Calculated properties

| Crystal | Case | Method | Remark | Harmonic frequency [cm-1] |
|---|---|---|---|---|
| hydroxylated α-cristobalite SiO2(101) (single silanols, 4.9 OH/nm²) | band of the O-H stretch of weakly hydrogen-bonded OH bonded to Si (one mode per cell) at the reacting site before the step O-SiMe3* + InMe3 → O-InMe2* + SiMe4 (earlier: SiMe3(NMe2) binds at O-H and loses NMe2 as HNMe2), 1.6 nm² cell | rev-vdW-DF2 | such values missed their lab check in r2SCAN+rVV10 | 3618 |